Calculated properties

Q: What does r2SCAN+U give for monoclinic LuCrO2 (P2/c)?
A: The magnetic moment is 0.0 μB per atom.

Task: estimate the r²SCAN result for monoclinic Y4MnIn (C2/m).
Answer: magnetic moment 0.0 μB per atom

Task: estimate the r2SCAN+U+rVV10 result for tetragonal Cs2MnI2Br4 (I4/mmm).
Answer: magnetic moment 0.3 μB per atom

Task: estimate the r²SCAN result for orthorhombic Y2FeGe4 (Amm2).
Answer: magnetic moment 0.0 μB per atom

Task: estimate the r2SCAN+rVV10 result for C20H40CoN4O12 (P-1).
Answer: magnetic moment 0.0 μB per atom

Q: What does r²SCAN give for tetragonal Co2PdAl3 (P4/mmm)?
A: The magnetic moment is 0.0 μB per atom.

Q: What does r2SCAN+U+rVV10 give for CsW3Br3Cl4 (P-31c)?
A: The magnetic moment is 0.0 μB per atom.

Q: What does r²SCAN give for monoclinic Ca3Ce2PuN6 (C2/m)?
A: The magnetic moment is 0.3 μB per atom.

Task: estimate the r²SCAN result for monoclinic CoGe (C2/m).
Answer: magnetic moment 0.0 μB per atom

Q: What does r²SCAN give for tetragonal VRh3Al2 (P4/mmm)?
A: The magnetic moment is 0.0 μB per atom.

Q: What does r²SCAN give for Ta2Co3Ge (P63/mmc)?
A: The magnetic moment is 0.0 μB per atom.

Task: estimate the r²SCAN result for orthorhombic KGdCuS3 (Cmcm).
Answer: magnetic moment 0.0 μB per atom